Simulation summary

Ta3N5 [Cmcm, orthorhombic], substitutional Br impurity at the N site, occupying 8f with 3 Ta neighbours at an average 2.01 Å by r²SCAN → bromine Bader net charge at a total defect charge of +2 -0.57 e